Calculated properties

Compound & System & Functional & Remark & ΔH$_{rxn}$ at 298 K [kJ mol⁻¹] & Gibbs free energy of the products relative to the reactants at 100 °C and 1 bar [kJ mol⁻¹] & Gibbs free energy of the products relative to the reactants at 200 °C and 1 bar [kJ mol⁻¹] & Gibbs free energy of the products relative to the reactants at 300 °C and 1 bar [kJ mol⁻¹] & Gibbs free energy of the products relative to the reactants at 400 °C and 1 bar [kJ mol⁻¹] \\
\hline
gas-phase abstraction Ru(PhEt)(chd) + OH → Ru(cyclo[C(CHCH3)CHCHCHCHCH])(chd) + H2O & PhEt: ethylbenzene, chd: 1,3-cyclohexadiene & ωB97M-V//ωB97X-D3(BJ) & this method missed its lab check on transition metals' reaction enthalpies & -111.3 & -116.2 & -117.8 & -119.5 & -121.2 \\